DFT-r2SCAN predicts that tetragonal HfOS [P4/nmm] has a calculated SOC-corrected minimum direct gap of 1.42 eV.
r2SCAN+rVV10 predicts that trigonal CaRe3(OH)3S4·3H2O [P-3] has a calculated SOC-corrected minimum direct gap of 2.76 eV.
r2SCAN+rVV10 predicts that monoclinic K4SbBr [C2/c] has a calculated SOC-corrected minimum direct gap of 0.51 eV.
r2SCAN+rVV10 gives LaCuSnSe3 [P21/m] a calculated SOC-corrected minimum direct gap of 1.29 eV.
r2SCAN+rVV10 predicts that orthorhombic AlLiNa2Sb2 [Ibam] has a calculated SOC-corrected minimum direct gap of 1.01 eV.
r2SCAN+rVV10 gives rhombohedral Tl2CsSbCl6 [R3] a calculated SOC-corrected minimum direct gap of 3.17 eV.
r2SCAN+rVV10 gives triclinic C7H3FIN [P-1] a calculated SOC-corrected minimum direct gap of 3.18 eV.
r2SCAN+rVV10 predicts that monoclinic SnYbI4 [P2/m] has a calculated SOC-corrected minimum direct gap of 0.18 eV.